First-principles data

[HSE12] Hf₂Ru [P-3m1, No. 164]: calculated bandgap = 0.0 eV
[PET-OMat-S (machine-learned potential)] Zn₆S₂SeTe₃ [P3m1, No. 156]: formation energy = -0.6 eV atom⁻¹
[DFT (PBEsol)] TiVMo2O6 [R3], +1.2% biaxial strain in the (0001) plane (remark: doubtful: it relaxed to a cell whose proportions differ from the given one's by over 8%): average volume per atom = 10 Å^3/atom
[optB88-vdW] HfIrSn [F-43m, No. 216]: formation energy = -0.7 eV atom⁻¹